First-principles data

cyclo[C(CH2)CHCHCHCH] adsorbed on Ni-terminated δ-Ni2Si(100) (axes b < a < c)
functional: detailed balance with unit sticking on rev-vdW-DF2
remark: this method missed its lab check on binding energies
base-10 logarithm of the desorption rate constant in s⁻¹ at 200 °C: -10.8
base-10 logarithm of the desorption rate constant in s⁻¹ at 300 °C: -5.8
base-10 logarithm of the desorption rate constant in s⁻¹ at 400 °C: -2.3

SiBr2Cl2 on the Mo/Si-terminated (110) surface of tetragonal MoSi2
functional: detailed balance with unit sticking on r2SCAN+rVV10//rev-vdW-DF2
remark: the same calculation in rev-vdW-DF2 missed its lab check on binding energies
base-10 logarithm of the desorption rate constant in s⁻¹ at 200 °C: -4.9
base-10 logarithm of the desorption rate constant in s⁻¹ at 300 °C: -1.1
base-10 logarithm of the desorption rate constant in s⁻¹ at 400 °C: 1.4

HCHO adsorbed on the Mo(111) surface
functional: detailed balance with unit sticking on rev-vdW-DF2
remark: this method missed its lab check on binding energies
base-10 logarithm of the desorption rate constant in s⁻¹ at 200 °C: -5.7
base-10 logarithm of the desorption rate constant in s⁻¹ at 300 °C: -1.8
base-10 logarithm of the desorption rate constant in s⁻¹ at 400 °C: 0.9

RuO3 adsorbed on the Ru(0001) surface
functional: detailed balance with unit sticking on rev-vdW-DF2
remark: this method missed its lab check on binding energies
base-10 logarithm of the desorption rate constant in s⁻¹ at 200 °C: -33.4
base-10 logarithm of the desorption rate constant in s⁻¹ at 300 °C: -24.4
base-10 logarithm of the desorption rate constant in s⁻¹ at 400 °C: -18.1

C2H6 adsorbed on the Si-terminated C54 TiSi2(111) surface
functional: detailed balance with unit sticking on optB88-vdW//rev-vdW-DF2
remark: the same calculation in rev-vdW-DF2 missed its lab check on binding energies
base-10 logarithm of the desorption rate constant in s⁻¹ at 200 °C: 11.3
base-10 logarithm of the desorption rate constant in s⁻¹ at 300 °C: 11.6
base-10 logarithm of the desorption rate constant in s⁻¹ at 400 °C: 11.8

SiF3CH3 adspecies on the Si termination of CoSi2(111)
functional: detailed balance with unit sticking on r2SCAN+rVV10//rev-vdW-DF2
remark: the same calculation in rev-vdW-DF2 missed its lab check on binding energies
base-10 logarithm of the desorption rate constant in s⁻¹ at 200 °C: 12.7
base-10 logarithm of the desorption rate constant in s⁻¹ at 300 °C: 13.1
base-10 logarithm of the desorption rate constant in s⁻¹ at 400 °C: 13.3

atomic I adsorbed on Rh(111)
functional: detailed balance with unit sticking on rev-vdW-DF2
remark: this method missed its lab check on binding energies
base-10 logarithm of the desorption rate constant in s⁻¹ at 200 °C: -21.5
base-10 logarithm of the desorption rate constant in s⁻¹ at 300 °C: -15.3
base-10 logarithm of the desorption rate constant in s⁻¹ at 400 °C: -10.9

IrF6 adsorbed on the Al/Ir-terminated IrAl(110) surface
functional: detailed balance with unit sticking on optB88-vdW//rev-vdW-DF2
remark: the same calculation in rev-vdW-DF2 missed its lab check on binding energies; the surface itself rearranges; some starts fell apart, so it may be short-lived
base-10 logarithm of the desorption rate constant in s⁻¹ at 200 °C: -32.6
base-10 logarithm of the desorption rate constant in s⁻¹ at 300 °C: -24.0
base-10 logarithm of the desorption rate constant in s⁻¹ at 400 °C: -18.0

AlH3/θ-CuAl2(001) (Al-terminated)
functional: detailed balance with unit sticking on r2SCAN+rVV10//rev-vdW-DF2
remark: the same calculation in rev-vdW-DF2 missed its lab check on binding energies
base-10 logarithm of the desorption rate constant in s⁻¹ at 200 °C: -6.0
base-10 logarithm of the desorption rate constant in s⁻¹ at 300 °C: -2.0
base-10 logarithm of the desorption rate constant in s⁻¹ at 400 °C: 0.8

Al(CH3CH(CH2)CH3)2Cp adsorbed on Al-terminated Al3Ta(110)
functional: detailed balance with unit sticking on optB88-vdW//rev-vdW-DF2
remark: the same calculation in rev-vdW-DF2 missed its lab check on binding energies; some starts fell apart, so it may be short-lived
base-10 logarithm of the desorption rate constant in s⁻¹ at 200 °C: 7.9
base-10 logarithm of the desorption rate constant in s⁻¹ at 300 °C: 9.9
base-10 logarithm of the desorption rate constant in s⁻¹ at 400 °C: 11.3

SiO adsorbed on Ir(111)
functional: detailed balance with unit sticking on rev-vdW-DF2
remark: this method missed its lab check on binding energies
base-10 logarithm of the desorption rate constant in s⁻¹ at 200 °C: -14.7
base-10 logarithm of the desorption rate constant in s⁻¹ at 300 °C: -9.4
base-10 logarithm of the desorption rate constant in s⁻¹ at 400 °C: -5.7